Calculated properties

- Y-doped wurtzite Al₀.₆₇Sc₀.₃₃N with Y on 16.7% of cation sites, (0001) film, -2% epitaxial strain, one Al₂₄Sc₁₆Y₈N₄₈ SQS supercell, single-domain state: r2SCAN (remark: not checked against measurements) elastic constant C11 262 GPa, elastic constant C12 151 GPa, elastic constant C13 131 GPa, elastic constant C33 201 GPa, elastic constant C44 78 GPa
- polar orthorhombic (Pca21) Hf0.5Zr0.5O2 with Gd on 12.5% of the cation sites and compensating vacancies on 3.12% of the O sites, (001) film at +2% biaxial strain, one quasi-random Hf14Zr14Gd4O62 cell, single domain, axis 1 the long one and 3 along the polarization as counted from fluorite: r2SCAN+rVV10 (remark: not checked against measurements) elastic constant C11 241 GPa, elastic constant C22 335 GPa, elastic constant C33 336 GPa, elastic constant C23 107 GPa, elastic constant C13 82 GPa, elastic constant C12 77 GPa
- Hf₀.₂₅Zr₀.₇₅O₂ (Pca2₁) doped with Ce at 6.25% of the cation sublattice, at zero stress, single quasirandom Zr₂₃Hf₇Ce₂O₆₄ supercell without domain walls, tensor axes: 1 long axis, 3 along P (P = 0 in fluorite): r2SCAN+rVV10 (remark: not checked against measurements) elastic constant C11 371 GPa, elastic constant C22 386 GPa, elastic constant C33 373 GPa, elastic constant C23 129 GPa, elastic constant C13 114 GPa, elastic constant C12 149 GPa
- (Mg, Sn)-codoped w-AlN with Mg on 25% and Sn on 25% of cation sites, stress-free, Al₂₄Mg₁₂Sn₁₂N₄₈ SQS supercell, one configuration, monodomain: LDA (remark: not checked against measurements) elastic constant C11 289 GPa, elastic constant C12 119 GPa, elastic constant C13 99 GPa, elastic constant C33 273 GPa, elastic constant C44 81 GPa
- Pca2₁ ZrO₂ with 12.5% Al on cation sites and compensating vacancies on 3.12% of O sites, dopants filling adjacent cation planes perpendicular to the b axis in turn, no applied stress, Zr₂₈Al₄O₆₂ model cell, single-domain crystal, axis convention: 1 the longest axis, 3 parallel to P on the fluorite-referenced branch: HSE06 (remark: not checked against measurements; the polar phase is strongly distorted) elastic constant C11 276 GPa, elastic constant C22 396 GPa, elastic constant C33 400 GPa, elastic constant C23 127 GPa, elastic constant C13 86 GPa, elastic constant C12 104 GPa
- Y-doped wurtzite GaN with Y on 8.33% of cation sites, (0001) film, +1% epitaxial strain, one Ga₄₄Y₄N₄₈ SQS supercell, single-domain state: PBEsol (remark: not checked against measurements) elastic constant C11 292 GPa, elastic constant C12 116 GPa, elastic constant C13 99 GPa, elastic constant C33 298 GPa, elastic constant C44 84 GPa
- wurtzite GaN with Li on 4.17% of the cation sites and Nb on 4.17% of the cation sites, stress-free, one quasi-random Ga44Li2Nb2N48 cell, single domain: r2SCAN (remark: not checked against measurements) elastic constant C11 331 GPa, elastic constant C12 127 GPa, elastic constant C13 94 GPa, elastic constant C33 355 GPa, elastic constant C44 89 GPa
- hexagonal wurtzite Al₀.₆₇Sc₀.₃₃N with a cation-site Be fraction of 2.08% and an anion-site O fraction of 2.08%, stress-free, Al₃₁Sc₁₆BeN₄₇O SQS supercell, one configuration, monodomain: PBEsol (remark: not checked against measurements) elastic constant C11 286 GPa, elastic constant C12 142 GPa, elastic constant C13 127 GPa, elastic constant C33 180 GPa, elastic constant C44 95 GPa
- Ca-doped polar orthorhombic HfO₂ (Pca2₁) with Ca on 6.25% of cation sites and charge-compensating vacancies on 3.12% of O sites, (001) thin film under -2% epitaxial strain, equal biaxial, one Hf₃₀Ca₂O₆₂ SQS supercell, single-domain, Cartesian 1 along the longest lattice vector of the polar cell, 3 along +P with fluorite as the zero of polarization: PBEsol (remark: not checked against measurements) elastic constant C11 405 GPa, elastic constant C22 368 GPa, elastic constant C33 399 GPa, elastic constant C23 144 GPa, elastic constant C13 140 GPa, elastic constant C12 188 GPa
- wurtzite GaN with In on 33.3% of the cation sites, (0001) film at +1% biaxial strain, one quasi-random Ga32In16N48 cell, single domain: r2SCAN (remark: not checked against measurements) elastic constant C11 287 GPa, elastic constant C12 111 GPa, elastic constant C13 92 GPa, elastic constant C33 305 GPa, elastic constant C44 79 GPa
- wurtzite ZnO with Be on 25% of the cation sites, (0001) film at 0% biaxial strain, one quasi-random Zn36Be12O48 cell, single domain: LDA (remark: not checked against measurements) elastic constant C11 254 GPa, elastic constant C12 139 GPa, elastic constant C13 122 GPa, elastic constant C33 268 GPa, elastic constant C44 52 GPa
- polar orthorhombic (Pca21) Hf0.5Zr0.5O2 with Ge on 3.12% of the cation sites and uncompensated vacancies on 3.12% of the O sites, stress-free, one quasi-random Zr16Hf15GeO62 cell, single domain, axis 1 the long one and 3 along the polarization as counted from fluorite: r2SCAN (remark: not checked against measurements) elastic constant C11 340 GPa, elastic constant C22 364 GPa, elastic constant C33 356 GPa, elastic constant C23 120 GPa, elastic constant C13 100 GPa, elastic constant C12 131 GPa